With HSE03, we obtain for Zr3W2 in I4/mmm (-1.6% uniaxial strain along [001]) a calculated Eg of 0.00 eV. With DFT (LDA), we obtain for CdPb3Se2Te2 in R3m, no. 160 (remark: doubtful: it includes the strain energy of another functional's geometry) a formation enthalpy of -0.44 eV/atom. Calculations on Cu2Ga2Sn in P-3m1, no. 164 with DFT-PBEsol yield a mean density of states in a window of roughly ±0.2 eV centred on EF of 0.335 states/eV per atom. Calculations on Ti4Ga2GeC in P-3m1, no. 164 with WC yield a mean density of states in a window of roughly ±0.2 eV centred on EF of 0.711 states/eV per atom. Calculations on InAlS2 in I-42d with DFT-HSE06 yield a density ρ of 3.416 g/cm^3, a mean nearest-neighbour distance of 2.482 Å, a lattice parameter along the a axis of 6.874 Å, a c of 8.474 Å and a mean S-site bond distance (CN = 2) of 2.258 Å. With DFT-PBEsol, we obtain for Pd4PtSe in C2/m a formation enthalpy of -0.07 eV/atom. Calculations on β-Y2NCl3 in C2/m, no. 12 (+1.2% axial strain in the [010] direction) with DFT-r2SCAN yield an effective mass of electrons of 1.41 mₑ. With MACE-MPA-0 (machine-learned potential), we obtain for CsCl-type CoSi in Pm-3m (-4.5% biaxial strain in the (001) plane) a mean atomic volume of 10.4 Å³ per atom. Calculations on C18H14N2O2Te2 in P2_1/c, no. 14 with r2SCAN+D3(BJ) yield a formation enthalpy of -0.05 eV/atom. With HSE06+BSE, we obtain for Bi2LaInO6 in R3, no. 146 (remark: doubtful) a lowest direct exciton binding energy of 0.394 eV, an energy of the first bright exciton of 3.932 eV, an E_onset (α = 10 μm⁻¹) of 3.796 eV, an optical reflectivity at a wavelength of 589 nm of 18.34 % and an index of refraction n for 589 nm light of 2.498. With DFT-PBEsol, we obtain for Li9Mg2GeO3 in P-3m1, no. 164 a formation enthalpy of -0.97 eV/atom. Calculations on BaAgAl2 in R-3m, no. 166 with DFT-PBEsol yield a formation enthalpy of -0.22 eV/atom. With DFT-HSE06, we obtain for V6AgAu in Pm-3, no. 200 a calculated Eg of 0.00 eV. Calculations on ZrN in P-62m (on the lattice of ZrO) with SCAN yield a calculated Eg of 0.00 eV. Experimentally, unstrained ZrN (phase not stated) has a band gap of 0 eV (metallic, no gap). Calculations on Ta8Ru3Zn in P4/mmm (at 12 GPa) with DFT-r2SCAN yield a lattice parameter along the a axis of 3.167 Å, a c of 18.82 Å, a density ρ of 15.98 g/cm^3, a mean nearest-neighbour distance of 2.710 Å, a shortest bond length from Ta to its first coordination sphere of 2.673 Å and a maximum first-shell bond length around tantalum of 3.210 Å. With DFT-r2SCAN, we obtain for Nb2C in P-3m1, no. 164 (applied [1-100]–[11-20] shear of +3.6%) a mean nearest-neighbour distance of 2.173 Å, a shortest bond length from Nb to its first coordination sphere of 2.173 Å and a maximum first-shell bond length around niobium of 2.223 Å. Calculations on C26H34N4 in P-1, no. 2 (under 2 GPa pressure) with GAM yield an effective mass of electrons of 2.17 mₑ. With MACE-MPA-0 (machine-learned potential), we obtain for Hg3WN4 in I-42m (-2% uniaxial strain along [001]) an energy difference ΔE with respect to the unstrained lattice of 1.022 meV per atom and a tension-positive uniaxial stress of -0.993 GPa. Calculations on MoReSe4 in P-6m2, no. 187 with MACE-MPA-0 (machine-learned potential) (remark: doubtful: it includes the strain energy of another functional's geometry) yield a formation enthalpy of -0.38 eV/atom. With DFT-HSE06, we obtain for SrNiSO6 in P312, no. 149 a calculated Eg of 3.07 eV. Calculations on Pb5CdSeTe5 in P3m1, no. 156 with PET-OMAD-S (machine-learned potential) yield a mean atomic volume of 31.4 Å³ per atom. Calculations on BaP2O4H4 in Ccce, no. 68 (+0.5% axial strain in the [001] direction) with r2SCAN+D4 yield a direction-averaged hole mass mh (harmonic mean) of 1.510 mₑ. Calculations on NbC in Fm-3m, no. 225 (cell parameters taken from HfC) with DFT-r2SCAN yield an elastic modulus C44 of 157.6 GPa, an isotropic Poisson ratio (VRH) of 0.196, a polycrystalline longitudinal sound velocity of 7.846 km/s, a transverse sound velocity vt of the polycrystalline aggregate of 4.825 km/s and an elastic Debye temperature θD of 684.2 K. When unstrained NbC (NaCl type, Fm-3m) is measured, the Debye temperature is 740 K (from elastic constants). When unstrained NbC (cubic, Fm-3m) is measured, the Poisson's ratio is 0.22 (293 K). When unstrained NbC (rock salt, Fm-3m) is measured, the C44 is 150 GPa (single crystal). Calculations on Pd2Si in P-62m, no. 189 (+0.75% axial strain in the [11-20] direction) with TM yield a mean density of states in a window of roughly ±0.2 eV centred on EF of 0.211 states/eV per atom. Calculations on ZrMoCN in P3m1, no. 156 with PET-OMat-S (machine-learned potential) yield a B0 of 258 GPa. Calculations on Sc2C2N4O in C2/c, no. 15 with r2SCAN+rVV10 yield a calculated Eg of 3.07 eV. Calculations on BaSb4O6 in P4/mmm, no. 123 with DFT-PBEsol yield a formation enthalpy of -1.40 eV/atom. Calculations on ZnMoF6 in P4/mmm, no. 123 (ordering with P4/mmm symmetry, 67% of pairs unlike) with DFT-r2SCAN yield a maximum local spin moment of 1.715 μB. Calculations on MnNi5Al in P4/mmm with DFT (LDA) (remark: not the ground state) yield a mean density of states in a window of roughly ±0.4 eV centred on EF of 1.019 states/eV per atom and a maximum local spin moment of 2.574 μB. With HSE12s, we obtain for Hg3Zn3SSe5 in P3m1, no. 156 ((0001)-plane biaxial strain: +3.6%) a calculated Eg of 0.75 eV. Calculations on Sr4Zr3O10 in I4/mmm, no. 139 (+2% axial strain in the [110] direction) with DFT-r2SCAN yield a mean atomic volume of 14.9 Å³ per atom. Calculations on Ba2IrNiO6 in Fm-3m with CHGNet 0.3.0 (machine-learned potential) (remark: without LO-TO splitting) yield a maximum zone-center phonon frequency (no LO-TO splitting) of 615 cm⁻¹.